First-principles data

With PET-OMat-S (machine-learned potential), we obtain for monoclinic BaIrRh$_2$In$_4$ [C2/m] a V/N of 23.1 Å³/atom.

With DFT (r2SCAN), we obtain for orthorhombic CaBiO$_2$I [Cmcm] (remark: doubtful) a direction-averaged hole mass m$_h$ (harmonic mean) of 0.855 mₑ.

With TM, we obtain for the point defect v$_{In}^{0}$ in monoclinic InCuGa$_2$O$_4$ [C2/m] (32-atom supercell, elemental reference states) (remark: doubtful: it includes the strain energy of another functional's geometry) an E$_{form}$ of 0.57 eV.

Calculations on the (100) surface plane of monoclinic Sn$_3$Ge$_4$ [C2/m] (14.1 Å slab, dangling bonds saturated with H) with hybrid DFT (HSE06) yield a computed smallest valence-to-conduction band gap at the same k-point of 0.487 eV.

With PET-OMAD-S (machine-learned potential), we obtain for the (110) surface plane of tetragonal Y$_3$Zn$_2$Ga [P4/mmm] (thickness t = 7.5 Å) a surface energy of 1.06 J/m².

Calculations on the (11$\bar{2}$0) surface plane of trigonal Cu$_2$FeAlO$_4$ [P$\bar{3}$m1] (thickness t = 5.6 Å) with rigid-ion Morse (force field) yield a surface energy of 1.57 J/m².

With r²SCAN+D3(BJ), we obtain for the point defect Sr$_{Ba}$ in tetragonal Ba$_2$IrCuO$_6$ [I4/m] (substitution level 1/6) (remark: not the ground state) a DOS near E$_F$ (about ±0.4 eV) of 0.330 states/eV per atom, a spin polarisation near the Fermi level of 50.98 %, a total spin magnetic moment of the cell of 11.68 μB and a maximum spin magnetic moment on a single atom of 1.283 μB.

With MACE-MPA-0 (machine-learned potential), we obtain for monoclinic Ag$_2$Al$_2$SSe$_3$ [C2] (remark: without LO-TO splitting) a highest Γ-point phonon frequency of 386 cm⁻¹.

Calculations on hexagonal ScPtZn [P$\bar{6}$2m] with DFT (PBEsol) yield a DOS near E$_F$ (about ±0.4 eV) of 0.676 states/eV per atom.

With hybrid DFT (HSE06), we obtain for the point defect Ir$_{Rh}$ in tetragonal EuRhAl$_4$Si$_2$ [P4/mmm] (substitution level 1/4) a DOS near E$_F$ (about ±0.4 eV) of 0.199 states/eV per atom, a spin polarisation near the Fermi level of 5.75 %, a total spin magnetic moment of the cell of 27.71 μB and a maximum spin magnetic moment on a single atom of 6.919 μB.

Calculations on the (001) surface plane of tetragonal La$_3$Zn$_2$ [I4/mmm] (thickness t = 9.5 Å) with r²SCAN+SOC (remark: doubtful: it includes the strain energy of another functional's geometry) yield a surface energy of 0.67 J/m².

Calculations on cubic Zr$_6$In$_2$N [Fm$\bar{3}$m] with SG4 yield a DOS near E$_F$ (about ±0.4 eV) of 1.002 states/eV per atom.